First-principles data

| formula | symmetry | case | functional | vacuum work function [eV] |
|---|---|---|---|---|
| Mo$_2$RhNi (110) | Pmmm | 6.6 Å thick layer | HISS | 5.02 |